a mean-field microkinetic model on rev-vdW-DF2 (worse than guessing on published processes) run on (EtCp)Ir(CHD)/N₂H₄ thermal ALD process for Ir on Ir(111), doses: 10 Pa for 2 s then 100 Pa for 10 s, with 5 s purges, chd: 1,3-cyclohexadiene (remark: this model missed its lab check; the model has no sink for the precursor's carbon, so any that stays limits growth; no growth of Ir, with solid C favoured; that may be false, as this functional puts deposition too far uphill) finished: net Ir growth per cycle (100 °C) = 0.00 atoms/nm², net Ir growth per cycle (200 °C) = 0.00 atoms/nm², net Ir growth per cycle (300 °C) = 0.022 atoms/nm²